At the PBE+D3(BJ) level, monoclinic PtNiO4 (space group C2/m) (-1% (100) biaxial strain) shows a maximum distance from O to its first-shell neighbors of 2.017 Å and an out-of-plane strain ε⊥ for the (100) orientation of 0.915 %.

At the r²SCAN level, orthorhombic TiGeSi2O8 (space group Immm) shows a maximum distance from O to its first-shell neighbors of 1.958 Å.

At the GGA-PBE level, Pb6OTe5 (space group C2/m) (-1.2% biaxial strain in the (001) plane) shows a maximum distance from O to its first-shell neighbors of 2.322 Å and an out-of-plane strain ε⊥ for the (001) orientation of 0.667 %.

At the GGA-PBEsol level, MgZn3O4 (space group Amm2) (-3.6% uniaxial strain along [010]) shows a maximum distance from O to its first-shell neighbors of 1.979 Å and an average transverse strain of 1.262 %.

According to GGA-PBE, post-perovskite calcium iridate has a maximum distance from O to its first-shell neighbors of 2.059 Å.

At the GGA-PBE level, monoclinic LaLuTa2O8 (space group C2) (+2% (001) biaxial strain) shows a maximum distance from O to its first-shell neighbors of 1.944 Å and an out-of-plane strain ε⊥ for the (001) orientation of -1.792 %.

According to DFT-LDA, orthorhombic BaCu3O4 (space group Cmmm) (+3% (001) biaxial strain) has a maximum distance from O to its first-shell neighbors of 1.992 Å and an out-of-plane strain ε⊥ for the (001) orientation of -3.513 %.

At the r²SCAN level, orthorhombic WTiO4 (space group Cmmm) (+2% (010) biaxial strain) shows a maximum distance from O to its first-shell neighbors of 2.021 Å and an out-of-plane strain ε⊥ for the (010) orientation of -0.896 %.

According to rev-vdW-DF2, orthorhombic Pb2InVO6 (space group Pmm2) has a maximum distance from O to its first-shell neighbors of 2.352 Å.

At the GGA-PBEsol level, orthorhombic ordered Hf0.5Ti0.5O2 (space group Pmmn) shows a maximum distance from O to its first-shell neighbors of 2.007 Å.

According to GGA-PBE, Ta2O5 (space group Cmmm) (-0.8% uniaxial strain along [001]) has a maximum distance from O to its first-shell neighbors of 2.229 Å and an average transverse strain of 0.056 %.

According to GGA-PBEsol, orthorhombic Ti2N2O (space group Cmc2_1) (-0.75% (010) biaxial strain) has a maximum distance from O to its first-shell neighbors of 1.808 Å and an out-of-plane strain ε⊥ for the (010) orientation of 1.062 %.

According to GGA-PBEsol, orthorhombic BaPbZr2O6 (space group Amm2) (-1% (100) biaxial strain) has a maximum distance from O to its first-shell neighbors of 2.367 Å and an out-of-plane strain ε⊥ for the (100) orientation of 0.598 %.

According to GGA-PBE, monoclinic GeSiN2O (space group P2_1) (+1% (100) biaxial strain) (remark: doubtful) has a maximum distance from O to its first-shell neighbors of 1.779 Å.

According to GGA-PBEsol, orthorhombic niobium pentoxide (space group Cmmm) has a maximum distance from O to its first-shell neighbors of 2.212 Å.

At the GGA-PBEsol level, TiSO5 (space group Pnma) shows a maximum distance from O to its first-shell neighbors of 1.787 Å.

According to GGA-PBE, orthorhombic strontium hafnate (space group Cmcm) (uniaxial strain ∥ [100]: +0.5%) has a maximum distance from O to its first-shell neighbors of 2.099 Å and an average transverse strain of -0.091 %.

According to GGA-PBEsol, orthorhombic HfNbTi2O8 (space group Cmm2) (P = 10 GPa) has a maximum distance from O to its first-shell neighbors of 2.051 Å and a volumetric change of -4.009 %.

At the GGA-PBE level, monoclinic HfWO5 (space group Pm) (-1.5% (100) biaxial strain) shows a maximum distance from O to its first-shell neighbors of 2.195 Å and an out-of-plane strain ε⊥ for the (100) orientation of 0.948 %.

At the GGA-PBEsol level, monoclinic Ti2TaNbO8 (space group Pm) (+0.8% (100) biaxial strain) shows a maximum distance from O to its first-shell neighbors of 2.099 Å and an out-of-plane strain ε⊥ for the (100) orientation of -1.056 %.

At the r²SCAN level, monoclinic InGaO3 (space group C2/m) (P = 8 GPa) shows a maximum distance from O to its first-shell neighbors of 2.341 Å and a volumetric change of -4.587 %.

At the GGA-PBEsol level, orthorhombic Ba2ZrTiO6 (space group Pmm2) (uniaxial strain ∥ [100]: -0.8%) shows a maximum distance from O to its first-shell neighbors of 2.123 Å and an average transverse strain of 0.202 %.

At the GGA-PBE level, orthorhombic silica (space group P2_12_12_1) (-0.75% (100) biaxial strain) shows a maximum distance from O to its first-shell neighbors of 1.626 Å and an out-of-plane strain ε⊥ for the (100) orientation of -0.262 %.

At the DFT-LDA level, monoclinic lithium hafnate (space group C2/m) (+1% (001) biaxial strain) shows a maximum distance from O to its first-shell neighbors of 2.153 Å and an out-of-plane strain ε⊥ for the (001) orientation of -0.352 %.

According to GGA-PBEsol, monoclinic PbCdS2O6 (space group Pm) (+1.5% (001) biaxial strain) has a maximum distance from O to its first-shell neighbors of 1.557 Å and an out-of-plane strain ε⊥ for the (001) orientation of -1.064 %.

According to GGA-PBEsol, Ba2LaTaO6 (space group C2/m) (+2% biaxial strain in the (001) plane) has a maximum distance from O to its first-shell neighbors of 2.013 Å and an out-of-plane strain ε⊥ for the (001) orientation of -2.006 %.

According to GGA-PBE, orthorhombic PbSrHfSnO6 (space group Pmmm) (P = 12 GPa) has a maximum distance from O to its first-shell neighbors of 2.031 Å and a volumetric change of -6.496 %.

According to GGA-PBEsol, NbV3O8 (space group Pmmm) has a maximum distance from O to its first-shell neighbors of 1.978 Å.

According to r²SCAN, monoclinic silver carbonate (uniaxial strain ∥ [010]: -1.6%) has a maximum distance from O to its first-shell neighbors of 1.302 Å and an average transverse strain of 0.623 %.

According to GGA-PBEsol, orthorhombic SrMnCO2 (space group Pmmm) (uniaxial strain ∥ [100]: +2%) has a maximum distance from O to its first-shell neighbors of 1.968 Å and an average transverse strain of -0.413 %.

At the GGA-PBE level, orthorhombic TaVO5 (space group Pmn2_1) shows a maximum distance from O to its first-shell neighbors of 2.149 Å.

At the r²SCAN level, monoclinic Zr2TiGeO8 (space group Cm) (P = 10 GPa) shows a maximum distance from O to its first-shell neighbors of 2.149 Å and a volumetric change of -5.607 %.